compound  space group  system  method  crystal density [g cm⁻³]  E_coh [eV atom⁻¹]  density of states at the Fermi level [per eV per atom]  lab value
Ba₅Bi₃  P6₃/mcm  no spin  r²SCAN+rVV10  6.14  3.48  0.443  Ba5Bi3 (Mn5Si3 type, P63/mcm): density = 6.31 g/cm³ (X-ray diffraction)